Simulation summary

* trigonal HgZn₃S₄ (space group #156), biaxial ε_∥ = -2%, (0001) plane: TASK orientationally averaged effective hole mass (harmonic average) 0.635 m_0
* La3CuZrS7 (space group P63), -2.4% biaxial strain in the (10-10) plane: r2SCAN meta-GGA orientationally averaged effective hole mass (harmonic average) 1.465 m_0, total energy per atom referenced to zero strain 7.431 meV/atom, ⟨σ_∥⟩ (tension positive) -2.091 GPa
* C8H6N2S6 (space group P21/c), at 0.5 GPa: r2SCAN meta-GGA orientationally averaged effective hole mass (harmonic average) 1.023 m_0
* monoclinic C₁₄H₁₀ (space group #4), at p = 3 GPa: r²SCAN+D3(BJ) orientationally averaged effective hole mass (harmonic average) 1.607 m_0
* AgHgSI (space group Pmma): DFT-LDA orientationally averaged effective hole mass (harmonic average) 1.200 m_0
* orthorhombic Ba₂ScBiPb₂O₉ (space group #65), with the lattice vectors of Ba₂ScBiTi₂O₉: r2SCAN meta-GGA (remark: doubtful) orientationally averaged effective hole mass (harmonic average) 0.840 m_0
* hexagonal InGaS₃ (space group #169): DFT (PBEsol) orientationally averaged effective hole mass (harmonic average) 1.904 m_0
* H8N2ClF (space group F-43m), at 5 GPa: WC orientationally averaged effective hole mass (harmonic average) 1.419 m_0
* tetragonal AgBSe₂ (space group #122): EV93 (remark: doubtful) orientationally averaged effective hole mass (harmonic average) 0.420 m_0
* monoclinic C₂₄H₁₆ (space group #4), at p = 2 GPa: r²SCAN+D3(BJ) orientationally averaged effective hole mass (harmonic average) 2.096 m_0
* trigonal Ac₂SeTeH₂ (space group #164): r2SCAN meta-GGA (remark: doubtful) orientationally averaged effective hole mass (harmonic average) 1.065 m_0
* tetragonal Li₂MnSnSe₄ (space group #82): DFT (PBEsol) orientationally averaged effective hole mass (harmonic average) 1.467 m_0, largest atomic spin magnetic moment 4.121 Bohr magnetons
* monoclinic CsZnAlP₂ (space group #12): DFT (PBEsol) (remark: doubtful) orientationally averaged effective hole mass (harmonic average) 0.884 m_0
* trigonal Hf₄SnS₉Se (space group #156): TASK orientationally averaged effective hole mass (harmonic average) 0.367 m_0
* orthorhombic Al₄Se₄TeS (space group #25), biaxial ε_∥ = +3%, (100) plane: r2SCAN meta-GGA (remark: doubtful) orientationally averaged effective hole mass (harmonic average) 1.690 m_0
* monoclinic C₂H₆Hg₂O₆S₂ (space group #15), at p = 6 GPa: rVV10 orientationally averaged effective hole mass (harmonic average) 1.463 m_0